V4WRu, (110)-oriented slab, film thickness ~8 Å
functional: LDA
work function φ: 4.95 eV

PdCuGa (I4mm), (100) surface, 4.6 Å film
functional: WC
work function φ: 4.46 eV

(001)-oriented FeB-type LaSi surface (Pnma), film 9.0 angstroms in thickness
functional: PBEsol
work function φ: 3.29 eV

(110)-oriented monoclinic SrCaAg surface (C2/m), film 12.1 angstroms in thickness
functional: HSE06
work function φ: 2.51 eV

(100)-oriented tetragonal FeCo5Ni2 surface (I4/mmm), film 3.5 angstroms in thickness
functional: HSE06
remark: doubtful: the cells may be in different spin or electronic states, so their differences needn't come from the stated change
work function φ: 4.03 eV

(11-20)-oriented trigonal Hf2NiCu3Ga2 surface (P3m1), film 10.3 angstroms in thickness
functional: r2SCAN
work function φ: 4.66 eV

(111)-oriented cubic Hf2Ru6C surface (Fm-3m), film 13.7 angstroms in thickness
functional: r2SCAN
work function φ: 4.70 eV

(010)-oriented orthorhombic TiCoAs surface (Pnma), film 3.7 angstroms in thickness
functional: PBEsol
work function φ: 4.41 eV

(001)-oriented tetragonal Sc4In2O surface (I4/mmm), film 7.5 angstroms in thickness
functional: WC
work function φ: 3.56 eV

MoRu6, (001)-oriented slab, roughly 12 Å in thickness, a {210} face of the cubic parent, outermost ruthenium substituted with cobalt
functional: PBEsol
work function φ: 4.45 eV

(110)-oriented monoclinic RhSnTe surface (P21/c), film 8.8 angstroms in thickness
functional: vdW-DF3-opt2
work function φ: 4.91 eV

(10-10)-oriented trigonal La2Pd6Sn surface (P-3m1), film 9.9 angstroms in thickness
functional: PBEsol
work function φ: 3.45 eV

(010)-oriented orthorhombic AuCu4 surface (Immm), film 3.5 angstroms in thickness
functional: LDA
work function φ: 4.65 eV

TaGa2Al, (100)-oriented slab, approximately 11 Å in thickness, {110}-oriented with respect to the parent tetragonal axes
functional: r2SCAN
work function φ: 4.31 eV

Ca5Pd4Ag (P4/mmm), (101) surface, 10.3 Å film
functional: HSE06
work function φ: 3.26 eV

(110)-oriented monoclinic Mg3ZnAl surface (C2/m), film 4.2 angstroms in thickness
functional: PBEsol
work function φ: 3.49 eV

(100)-oriented orthorhombic ordered PbS0.75Se0.25 surface (Pmmn), film 6.3 angstroms in thickness
functional: WC
work function φ: 4.15 eV

(110)-oriented tetragonal Hf2MoIn surface (P4/mmm), film 9.7 angstroms in thickness
functional: r2SCAN
work function φ: 4.56 eV

Hf2Mn3Fe (P63/mmc), (10-10) surface, 4.2 Å film
functional: r2SCAN
work function φ: 3.73 eV

Pd13Sn2 (P-1), (010) surface, 11.9 Å film
functional: HSEsol
work function φ: 4.88 eV

(101)-oriented tetragonal Ti4Pd surface (I4/mmm), film 9.1 angstroms in thickness
functional: HSE06
work function φ: 3.24 eV

(11-20)-oriented rhombohedral BaCuZn2 surface (R-3m), film 6.4 angstroms in thickness
functional: SOGGA
work function φ: 2.79 eV

(010)-oriented monoclinic La6CuSe5 surface (C2/m), film 19.1 angstroms in thickness
functional: r2SCAN
work function φ: 2.59 eV

(110)-oriented orthorhombic Sc2Cu2Sn surface (Cmmm), film 3.9 angstroms in thickness
functional: r2SCAN
work function φ: 3.50 eV

(001)-oriented triclinic Ag4Cu5 surface (P-1), film 17.5 angstroms in thickness
functional: r2SCAN
work function φ: 4.08 eV

Sr2Ni2As2N (C2/m), (010) surface, 5.9 Å film
functional: r²SCAN+rVV10
work function φ: 3.73 eV

Ir6Al2B, (111)-oriented slab, film thickness ~9 Å, plane indexed on the ordered lattice, Cd replacing the outermost Al atoms
functional: PBEsol
work function φ: 5.24 eV

monoclinic W2O3I4 (C2/m), two-dimensional (2D) nanosheet, 2 monolayers
functional: HSEsol
work function φ: 4.87 eV

(010)-oriented monoclinic Fe4Pd3Ni surface (C2/m), film 6.8 angstroms in thickness
functional: HSE06
work function φ: 4.08 eV

(10-10)-oriented hexagonal MgRuAs surface (P-62m), film 11.6 angstroms in thickness
functional: r2SCAN
work function φ: 4.21 eV

Y2PtIn, (110)-oriented slab, film thickness ~10 Å, plane indexed on the ordered lattice, Ga replacing the outermost In atoms
functional: rev-vdW-DF2
work function φ: 3.48 eV

(100)-oriented tetragonal CrPd8 surface (I4/mmm), film 8.2 angstroms in thickness
functional: HSE06
remark: not the ground state; doubtful
work function φ: 4.52 eV